1. rubidium ozonide (P2₁/c): HSE06 (remark: doubtful: it includes the strain energy of another functional's geometry) formation energy -0.36 eV per atom
2. BaPtAuBiSb (P21/m): HSE06 (remark: doubtful: it includes the strain energy of another functional's geometry) formation energy -0.78 eV per atom
3. InGaAl₄Sb₄As₂ (Cm): r²SCAN formation energy -0.31 eV per atom
4. La₄Bi₃Te (I4/mmm): r²SCAN formation energy -1.47 eV per atom
5. Sn2HgBi2 (P-1): r²SCAN (remark: doubtful: it includes the strain energy of another functional's geometry) formation energy 0.13 eV per atom
6. Ti₂MoWAg₆Al₆ (Fmmm): AM05 (remark: doubtful: it includes the strain energy of another functional's geometry) formation energy 0.12 eV per atom
7. Ba₂Au₂Sn (Immm): BEEF-vdW (remark: doubtful: it includes the strain energy of another functional's geometry) formation energy -0.75 eV per atom
8. PdNi₂Sn₄ (R-3m): HSE06 (remark: doubtful: it includes the strain energy of another functional's geometry) formation energy -0.35 eV per atom
9. Ta₂Co₅NiAl₄ (I4/mmm): TM (remark: doubtful: it includes the strain energy of another functional's geometry) formation energy -0.47 eV per atom
10. HfTiCr6C4N4 (P-1): mBEEF (remark: doubtful: it includes the strain energy of another functional's geometry) formation energy -0.24 eV per atom
11. In₂Al₅GaSb₂As₆ (Fmm2): mBEEF formation energy -0.44 eV per atom
12. HfTi₂GeO₈ (Immm): HSE06 formation energy -2.87 eV per atom
13. Au₃Sn₂Bi₂ (C2/m): r²SCAN formation energy -0.06 eV per atom
14. CaRu₂O₆ (P-31m): r2SCAN+D3(BJ) formation energy -1.57 eV per atom
15. RuRh₂Co₂Al₅ (P2/m): PET-OMat-S (machine-learned potential) formation energy -0.81 eV per atom
16. Ga₂TeSe₄ (I4/m): PET-OMAD-S (machine-learned potential) formation energy -0.41 eV per atom
17. V₃W₃N₄ (P4mm): MS-B86bl (remark: doubtful: it includes the strain energy of another functional's geometry) formation energy -0.51 eV per atom
18. Mn₉Si₂Ge (P-3m1): PBEsol formation energy -0.18 eV per atom
19. Cu4TeSeS2 (P1): r²SCAN formation energy -0.09 eV per atom
20. BaY₃Ru (P6₃/mmc): r²SCAN formation energy -0.19 eV per atom
21. MnTa₂F₁₂ (P-1): r2SCAN+rVV10 formation energy -3.41 eV per atom
22. Cd2AgInS4 (Cm): HSE06 formation energy -0.62 eV per atom
23. Y₂Ni₂Al₃Ga (Cm): r2SCAN+rVV10 formation energy -0.69 eV per atom
24. Ti₃Nb₁₃ (Amm2): HSE06 formation energy 0.04 eV per atom